Simulation summary

| compound | symmetry | theory | ΔHf [eV/atom] |
|---|---|---|---|
| Ti2Pt2GePb | No. 160 | rSCAN | -0.8 |